DFT results

[DD-PBE0 + transition-state theory with r²SCAN prefactors] O vacancy capturing one H in amorphous In-Sn-O (In:Sn = 9:1), mean of the values at the individual sites (remark: a learned potential made the glass; not checked against measurements; in r2SCAN it would probably ionise first at most sites): log10 of the lowest-barrier hop's rate per second (charge +1, from H on metal to a hydroxyl, at 100 °C) = -3.9, log10 of the lowest-barrier hop's rate per second (charge +1, from H on metal to a hydroxyl, at 250 °C) = 0.9, log10 of the lowest-barrier hop's rate per second (charge +1, from H on metal to a hydroxyl, at 400 °C) = 3.7
[r²SCAN on r²SCAN+rVV10 geometries] clean (100) surface of silicon with p(2×2) ordering of buckled dimers, Ta atom (bonded to 4 N, and to Si of the surface) of intact adsorbed Ta(NtBu)(NEt2)3, surface concentration Γ = 0.42 nm⁻² (remark: at best metastable, as a reacted form is lower): Bader charge of Ta (ground state) = 2.23 e
[PBEsol] bare W(110) surface, band of the skeletal bend at C bonded to O, Ru and two W (mixed with the symmetric Ru-C stretch of CH2 bonded to C and Ru; 2 modes per cell) at the reacting site after the step Ru(dmbd)(CO)3 → Ru(dmbd)(CO)2* + CO* (dmbd = 2,3-dimethylbutadiene), in-plane cell area of 1.1 nm² (remark: not checked against measurements; the product may have lower forms): infrared intensity (per cell, field normal to the surface) = 2.6 km/mol
[r2SCAN] AlAs [F-43m], in uniaxial strain normal to (110), lateral lattice held (remark: on a coarse k-mesh that may miss the band edges): band gap (at r2SCAN's highest stress) = 0.47 eV